Computed values

According to PBEsol ΔSCF on r2SCAN+rVV10 geometries, a surface Ti atom (bonded to 5 O, and to O of the adsorbate; 1.0 Å below the adsorbate-free surface's top heavy atom) beside the adsorbed product of the step MeOH → OMe* + H* (MeOH dissociates at a bond to H) on pristine (110) facet of rutile-type TiO2 (coverage 0.87 per nm²) (remark: its calibration, in a metal, may not carry over; the product may have lower forms; less sure, as electrons probably drifted into a level that the hole pulls down; less sure for a transition metal in a compound) has a core-level Ti 2p3/2 binding energy (from the vacuum level of the adsorbate-free surface, calibrated to one measured line) of 463.39 eV. At the PBEsol ΔSCF on r2SCAN+rVV10 geometries level, a surface Ti atom (bonded to 7 Si, and to N and Ti of the adsorbate; 0.2 Å above the adsorbate-free surface's top heavy atom) beside reacted Ti(NEtMe)4 (split into C9H24N3Ti (on Si and Ti) and C3H8N (on Ti)) on clean C54 TiSi2(001) surface (coverage 0.64 per nm²) (remark: its lab check passed, but had no case like this; the thin slab distorts; the surface is metastable, as it has a lower form; its calibration, in a metal, may not carry over; other products may be lower) shows a core-level Ti 2p3/2 binding energy (from the Fermi level, calibrated to one measured line) of 454.14 eV.